PBEsol run on Ag2MnI6 (space group Fm-3m, #225) finished: V/N = 32 Å3/atom
r2SCAN run on TaTiRh2 (space group P4/mmm, #123) finished: density of electronic states g(E) within roughly 0.2 eV on either side of the Fermi level = 1.030 states/eV per atom, average v_F = 4.277 10⁵ m/s
r2SCAN run on MnFe2SiGe (space group Pm, #6) finished: heat of formation = -0.1 eV per atom
TM run on Sr2RhZn (space group Amm2) finished: density of electronic states g(E) within roughly 0.2 eV on either side of the Fermi level = 0.545 states/eV per atom, average v_F = 4.043 10⁵ m/s
AM05 run on Li2HgGeS3Se (space group Cc, #9) (remark: doubtful: it includes the strain energy of another functional's geometry) finished: heat of formation = -0.8 eV per atom
PBEsol run on RbPbBi (space group P6_3mc, #186), (11-20) in-plane biaxial strain of +3%, no out-of-plane cell relaxation (remark: doubtful: the gap is so narrow that the bands may be crossed or inverted) finished: calculated min. direct gap = 0.385 eV
MACE-MPA-0 (machine-learned potential) run on Mn2Fe5Al (space group I4/mmm, #139) finished: compression modulus = 141 GPa
r2SCAN run on Ba2HgSbBi (space group Cmc2_1, #36), under biaxial strain of +1.5% in the (001) plane finished: E(ε) − E(0) = 2.638 meV/atom, average in-plane normal stress (+ tensile, − compressive) = 0.754 GPa
PBEsol run on MoS3 (space group P63) (remark: doubtful: the gap is so narrow that the bands may be inverted) finished: m_e* = 0.45 mₑ
PET-MAD-S 1.6 (machine-learned potential) run on Ga4BAs4Sb (space group R3m, #160) finished: C44 = 40.68 GPa, VRH Poisson's ratio = 0.239, hardness (Vickers, empirical estimate) = 6.520 GPa, longitudinal wave speed c_L in a polycrystal = 4.848 km/s, S-wave velocity of the polycrystalline material = 2.838 km/s, Debye temperature from elastic constants = 334.2 K
r2SCAN run on Ag2HgSiSe2Te2 (space group Pm, #6) finished: heat of formation = -0.2 eV per atom
r2SCANh run on trirutile-type MgBi2O6, under biaxial strain of -1% in the (001) plane finished: calculated band gap = 0.8 eV [experiment: MgBi2O6 (P42/mnm): band gap = 1.8 eV (approximate, n-type conducting)]